We ran HSE06 on monoclinic CdSnZn$_{2}$Te$_{4}$ (cadmium tin zinc telluride) (space group C2/m) and found that its elastic Debye temperature is 216.4 K.

When α-N (space group Pa$\bar{3}$) (at 4.5 gigapascals) is calculated with rev-vdW-DF2 (remark: doubtful: the result may have an error that comes from the set-up or the analysis), the lowest optical phonon at the zone centre (negative if imaginary) is -91.61 cm⁻¹.

When monoclinic Zn$_{3}$CdSeS$_{2}$Te (space group Cm) is calculated with PET-OMAD-S (machine-learned potential), the shear modulus (Hill average) is 24.09 GPa, the Young's modulus (Hill average) is 63.50 GPa, the highest zone-centre vibration of the computed cell is 288.1 cm⁻¹, the energy of mixing from CdZn3S3Te and CdZn3Se3Te in the Cm structure is 4.498 meV/atom, the Poisson's ratio (Hill average) is 0.318 and the longitudinal speed of sound in a polycrystal is 4.191 km/s.

We ran PBEsol on monoclinic GaAlS$_{3}$ (gallium aluminum sulfide) (space group Cc) and found that its theoretical band gap is 2.17 eV.

When ZrV3 (space group Fm-3m) is calculated with OFR2, the theoretical band gap is 0.00 eV.

We ran PBEsol on tetragonal Na$_{2}$FrAsS$_{4}$ (space group I$\bar{4}$2m) (ε$_{biax}$ = +1.5% in the (100) plane) and found that its static permittivity is 7.6.

When Pt2CuGa (space group P4/mmm) is calculated with HSE06, the energy of formation is -0.63 eV/atom.

When AlSb (space group F-43m) (+1.5% shear strain between [110] and [001]) is calculated with PET-OMAD-S (machine-learned potential), the lowest optical phonon at the zone centre (negative if imaginary) is 308.4 cm⁻¹.